According to r²SCAN, a TaV3B6(110) slab (No. 38) has a surface energy of 2.82 J m-2. According to r²SCAN, a PdGa(110) slab (No. 198) has a surface energy of 1.32 J m-2. At the r²SCAN level, a NiAs-type MgSe(11-24) slab shows a surface energy of 0.61 J m-2. According to r²SCANh, La2MoO6 (I-42m) has a magnetic moment per atom of 0.00 Bohr magnetons per atom. At the r²SCAN level, MnCoP4 (No. 18) shows a compression modulus of 180 GPa. According to r²SCAN+rVV10, without spin-orbit coupling, over all directions, Mg2GeS4 (No. 74) has an electron effective mass m* of 0.44 m0. At the HSE level, Cs2Tl8Al10HfGe9O40 (P-4) shows a high-frequency dielectric constant of 2.67, a lowest optical phonon frequency ω_opt(Γ) of 17 1/cm and a highest Γ-point phonon frequency including LO–TO splitting of 976 1/cm. At the r²SCAN+rVV10 level, Ag2HgSiTeS3 (Cm) shows a ΔE_f of -0.32 eV atom⁻¹. At the r²SCAN+rVV10 level, Mo3Sb2Te3 (No. 12) shows a mass per unit volume of 6.81 g/cc, an energy above the convex hull of competing phases of 79 meV/atom and a cohesive energy of the solid of 4.03 eV atom⁻¹. According to HSE, Ba6CoIn2Ta3O18 (No. 166) has a calculated band-gap energy of 4.78 eV. According to GW (G0W0@HSE06), CsRbBi2 (P212121) (start: HSE06) has a calculated band-gap energy of 1.01 eV. At the r²SCAN level, CsGe8H (No. 10) shows a ΔE_f of -0.07 eV atom⁻¹. At the r²SCAN+rVV10 level, InSn3As (Imm2) (remark: without spin-orbit coupling) shows a calculated band-gap energy of 0.00 eV. At the r²SCAN level, Zr8N7 (No. 225) (spin-orbit: if heavy) shows a line resistivity at 8 nm linewidth and 300 K (square cross-section, r2SCAN with any spin-orbit coupling correction) of 69.1 μΩ-cm. According to r²SCAN, YRu2 (No. 227) has a mass per unit volume of 9.12 g/cc, an energy above the convex hull of competing phases of 27 meV/atom, a cohesive energy of the solid of 5.86 eV atom⁻¹ and an electronic DOS g(E_F) of 0.86 per eV per atom. At the r²SCAN level, Nb8Mo6O7 (P4/mmm) shows a magnetic moment per atom of 0.00 Bohr magnetons per atom. According to r²SCAN+rVV10, CaMg2Bi6 (No. 166) (NM calculation) has a mass per unit volume of 7.73 g/cc, a cohesive energy of the solid of 2.59 eV atom⁻¹ and an electronic DOS g(E_F) of 0.004 per eV per atom. At the r²SCAN+U level, CaCo2Sb2O8 (Cmc21) shows a volume of 12.7 Å3/atom. At the r²SCAN level, RbAgAu4 (No. 65) shows a mass per unit volume of 12.27 g/cc, an energy above the convex hull of competing phases of 15 meV/atom, a cohesive energy of the solid of 3.06 eV atom⁻¹ and an electronic DOS g(E_F) of 0.23 per eV per atom. According to r²SCAN, a LiAl2VN4(010) slab (No. 31) has a surface energy of 1.99 J m-2. According to Meep, on r²SCAN, Hf2CN (R-3m) (gap: HSE06, wavelength: 220, period: 114, width: 34, height: 171) has a polarization contrast ratio of the wire grid at a wavelength of 220 nm of 35.8 dB and a wire-grid pass-axis transmission (220 nm) of 22 %. At the r²SCAN level, K5Co8S10 (No. 1) shows a largest atomic magnetic moment of 2.18 μ_B, a magnetic polarization J of 0.12 T and an energy gain of the FM state over the most stable alternative spin configuration of -87 meV per magnetic atom. According to r²SCAN, NiCrTiS4 (No. 74) has a ΔE_f of -1.12 eV atom⁻¹. According to r²SCAN+rVV10, BaPb4Se5 (No. 87) has a compression modulus of 49 GPa. According to r²SCAN+U, Na6MgAl4CrO12 (Pc) has a compression modulus of 80 GPa. According to r²SCAN, Cs2Te (P42/mnm) has a mass per unit volume of 2.97 g/cc, an energy above the convex hull of competing phases of 121 meV/atom and a cohesive energy of the solid of 2.33 eV atom⁻¹. Measurements on Cs2Te (Pnma) find a density of 4.3 g/cm³ (pycnometric). At the r²SCAN level, PbBi (No. 194) shows a compression modulus of 43 GPa. At the PBEsol, with the gap widened to HSE06's level, BeAl2C2 (No. 160) (carriers: electrons) shows a high-frequency dielectric constant with the band gap corrected to the HSE06 value of 6.8 and a total (electronic + ionic) dielectric constant with the gap shifted to that of HSE06 of 14.7. At the r²SCAN level, CoNi3Si8 (No. 221) shows a ΔE_f of -0.41 eV atom⁻¹. According to r²SCAN, TlGaSi2O6 (No. 1) has a mass per unit volume of 4.58 g/cc, an energy above the convex hull of competing phases of 2 meV/atom and a cohesive energy of the solid of 5.61 eV atom⁻¹. At the r²SCAN level, rhombohedral BaBiO3 (R-3) shows a mass per unit volume of 7.90 g/cc, an energy above the convex hull of competing phases of -20 meV/atom and a cohesive energy of the solid of 4.56 eV atom⁻¹. Experimentally, BaBiO3 (orthorhombic) has a density of 7.88 g/cm³. According to r²SCAN, Mo2Tc2C (No. 166) has a volume of 13.2 Å3/atom.